DFT results

RPBE run on Rh self-diffusion along the coincidence interface of Rh(111) with Ti(0001), matched at 16:13 surface cells, rotated by 13.9°, Ti strained by 1.6% and 1.6% (remark: the same calculation in r2SCAN missed its lab check; an idealized interface; metastable, as the host can rebuild around the defect; the defect probably lies lower away from the interface) finished: Rh self-interstitial atom formation energy = 0.56 eV